Calculated properties

## MgO₂Sn in Pmm2
PBE results
D_calc: 3.733 g/cm3
average nearest-neighbor distance: 2.062 Å
unit-cell parameter a: 5.549 Å
unit cell dimension b: 5.555 Å
cell parameter along the c axis: 10.10 Å